DFT results

Task: estimate the r2SCAN+rVV10 result for Pb2Zn2SeS3 in Pm.
Answer: electron effective mass 0.45 m₀

Task: estimate the r2SCAN+D3(BJ) result for Sr4GeTeI2 in P2/m.
Answer: electron effective mass 0.36 m₀

Q: What does DFT (PBEsol) give for TiAl4O8 in C2/m (remark: doubtful)?
A: The electron effective mass is 1.89 m₀.

Q: What does DFT (r2SCAN) give for Zn2SiSeS3 in P1?
A: The electron effective mass is 0.26 m₀.

Q: What does r2SCAN+D3(BJ) give for CdZnSr2O2Se2 in Cm?
A: The electron effective mass is 0.24 m₀.

Task: estimate the hybrid DFT (HSE06) result for PdK2F3Br in Amm2.
Answer: electron effective mass 1.18 m₀

Q: What does DFT (r2SCAN) give for Pb2BeMgP2As2 in P1 (remark: doubtful: the gap is so narrow that the bands may be inverted)?
A: The electron effective mass is 0.20 m₀.

Q: What does r2SCAN+rVV10 give for Al4CS4 in Cmc21?
A: The electron effective mass is 0.34 m₀.